First-principles data

With LAK on r2SCAN geometries, we obtain for a Zn atom (bonded to 4 O; 3.73 Å from the defect) at an O vacancy with one H 4.2 Å away (charge -1; as H on metal; the missing O was bonded to 4 Zn; the metals nearest to the vacant site are Zn at 1.5 Å, Zn at 1.7 Å, In at 2.1 Å, Zn at 2.7 Å and Zn at 3.3 Å) in amorphous 1:1:4 indium-gallium-zinc oxide (remark: such values missed their lab check; a learned potential made the glass; it may ionize in a larger cell; metals trap two of the electrons, and in HSE06 such forms are almost never as stable as charge +1) a C_Q(⁶⁷Zn) of -20.9 MHz.
Calculations on a 4-atom Ag cluster on bare rutile TiO2(110) (unreacted with the surface) with r2SCAN+rVV10 (remark: this method missed its lab check; depends on the slab's thickness) yield a heaped or upright minus flat-lying energy difference of 0.13 eV.
With PBEsol on HSE06 geometries, we obtain for Ge_Zr-Ge_Zr in monoclinic zirconium(IV) oxide (charge -1, spin 1/2, about C1 symmetry, nucleus: Zr with 7 O at 2.05 to 2.27 Å, 3.64 Å from the atom with the most spin) (remark: this charge is never the stable one; the isotropic part is numerically unsure by about 3 MHz; the isotropic part lacks core polarization) an isotropic hyperfine parameter a for zirconium-91 of -5.29 MHz.
With HSE06 on r2SCAN geometries, we obtain for an O atom (bonded to 3 Ga; 2.84 Å from the defect) at an O vacancy holding one H (charge +1; as H on metal; the missing O was bonded to 3 Ga; nearest metals Ga at 1.9 Å, Ga at 2.2 Å, Ga at 2.2 Å, Ga at 3.2 Å and Ga at 3.4 Å) in amorphous Ga₂O₃ (a-Ga₂O₃) (remark: such values missed their lab check; a learned potential made the glass; the sign means little, as η is near 1) a nuclear quadrupole coupling constant C_Q of ¹⁷O of 4.87 MHz.